According to PBE+D3(BJ), NbWS₃Se [Pm] has a V/N of 18.7 Å3/atom.